DFT results

- Zr3RuAl3Si2 [No. 189]: r2SCAN 4d-projected electron count per Zr site in the occupied bands 3.1, normalized first moment of the occupied Zr 4d projected density of states about E_F -2.58 eV, 4d-projected electron count per Ru site in the occupied bands 7.6, normalized first moment of the occupied Ru 4d projected density of states about E_F -2.66 eV, 3p-projected electron count per Al site in the occupied bands 2.2, normalized first moment of the occupied Al 3p projected density of states about E_F -3.97 eV
- Rb2Ti3O7 [No. 11]: r2SCAN r2SCAN gap without SOC 3.45 eV
- KCrP2SeS6 [No. 5]: HSE06 calculated energy gap 3.0 eV
- ZnSeO3·H2O [No. 14]: r2SCAN with spin–orbit coupling valence-band spin splitting Δ_v 0.00 meV, spin-splitting coefficient α_VB 0.00 eV Å, conduction band spin-splitting energy 0.00 meV, spin-splitting parameter α of the conduction band 0.00 eV Å
- C7H5Br2NO [No. 19]: r2SCAN+rVV10 calculated smallest valence-to-conduction band separation at the same k-point 4.15 eV
- CaLaPd5Ge2 [No. 123]: r2SCAN stiffness coefficient c11 138 GPa, stiffness coefficient c12 78.7 GPa, stiffness coefficient c13 91.7 GPa, stiffness coefficient c33 152 GPa, stiffness coefficient c44 46.9 GPa, stiffness coefficient c66 26.1 GPa
- Cu3VTeS3 [No. 160]: r2SCAN elastic shear modulus 27.3 GPa, Young's modulus 68.1 GPa, Poisson's ratio 0.25, D_calc 4.64 g/cm³, inverse volume compressibility 44.9 GPa, Ranganathan–Ostoja-Starzewski anisotropy index 0.20
- Rb2K6Au2O [No. 162]: r2SCAN Bader partial charge averaged over Rb sites -0.17 e, Bader partial charge averaged over K sites 0.69 e, Bader partial charge averaged over Au sites -1.16 e, Bader partial charge averaged over O sites -1.52 e
- Cs3InSb2 [Ibam]: r2SCAN+rVV10 Bader partial charge averaged over Cs sites 0.69 e, Bader partial charge averaged over In sites 0.39 e, Bader partial charge averaged over Sb sites -1.23 e
- LaTa2Co9 [No. 166]: r2SCAN 5d-projected electron count per La site in the occupied bands 2.8, normalized first moment of the occupied La 5d projected density of states about E_F -3.06 eV, 4f-projected electron count per La site in the occupied bands 0.3, normalized first moment of the occupied La 4f projected density of states about E_F -2.05 eV, 5d-projected electron count per Ta site in the occupied bands 4.1, normalized first moment of the occupied Ta 5d projected density of states about E_F -2.72 eV
- C3H6ClNO [No. 14]: r2SCAN+rVV10 2p-projected electron count per C site in the occupied bands 2.6, occupied C 2p band center relative to the valence band maximum -4.68 eV, 1s-projected electron count per H site in the occupied bands 0.6, occupied H 1s band center relative to the valence band maximum -5.42 eV, 2p-projected electron count per O site in the occupied bands 4.7, occupied O 2p band center relative to the valence band maximum -2.39 eV
- Sc3CoAl3Ge2 [P-62m]: r2SCAN real part of the dielectric function at 633 nm 11, ε_2 at 633 nm 20